compound	space group	case	method	remark	E_f [eV]
Al6P4AsSb	Pm	neutral As vacancy defect (Vac_{As}), 48-atom cell, μi = μi(pure element)	r²SCAN	-	4.4
CsAuTe	Pmma	neutral Au-on-Cs antisite, 24-atom cell, from the pure elements	GGA-PBEsol	-	2.8
Y2Pt3CuGe4	P-4m2	neutral Ge vacancy defect (Vac_{Ge}) (site 1 of 3), 30-atom cell, μi = μi(pure element)	mBEEF	doubtful: it includes the strain energy of another functional's geometry	1.4
Hf5Mo5Ge6	P321	neutral Mo-on-Hf antisite (8-fold site), 32-atom cell, from the pure elements	r²SCAN	-	1.0
MgScZn3	P21/m	neutral Mg-on-Zn antisite (3-fold site), 40-atom cell, from the pure elements	r²SCAN	-	0.9
ordered AlP0.5As0.5	P3m1	neutral interstitial As (As_{i}), 64-atom cell, μi = μi(pure element)	HSE	doubtful: it includes the strain energy of another functional's geometry	3.7
TaW3S7Se	Cm	neutral W interstitial, 24-atom cell, from the pure elements	rVV10	doubtful: the cells may differ in a second way, such as a distortion that only some of them made, so their differences needn't come from the stated change	2.0
La2Rh3Al	R-3m	neutral La vacancy defect (Vac_{La}), 24-atom cell, μi = μi(pure element)	MACE-MPA-0 (machine-learned potential)	doubtful	1.7
Pd5In6	C2/m	neutral In vacancy defect (Vac_{In}) (13-fold site), supercell size: 33 atoms, chemical potential limit: Pd-rich	GGA-PBEsol	-	0.5
InGa4NAs4	Cm	neutral Ga vacancy (site 3 of 4), 30-atom cell, from the pure elements	AM05	doubtful: it includes the strain energy of another functional's geometry	3.1
Lu2Ti2O7	C2/m	neutral O vacancy (3-fold site), 33-atom cell, from the pure elements	HSE	-	6.3
Sc2IrBiO8	Cmmm	neutral Ir-on-Sc antisite, 24-atom cell, from the pure elements	r²SCAN	not the ground state	7.7